amorphous InGaZnO4, O atom (neighbours Zn at 2.05 Å (which has 5 O), In at 2.12 Å (5 O), In at 2.18 Å (5 O), In at 2.27 Å (5 O); 2.72 Å from the defect) at an O vacancy holding one H (charge +1; as H on metal; the missing O was bonded to 3 In and 1 Zn; nearest metals In at 2.1 Å, In at 2.3 Å, In at 2.4 Å, Zn at 2.4 Å and Zn at 3.0 Å) by r²SCAN ΔSCF (remark: not checked against measurements; a learned potential made the glass; without the cell's charged background, about 0.2 eV higher per unit of positive charge) => ΔBE(O 1s) relative to the O mean in the defect-free film -0.03 eV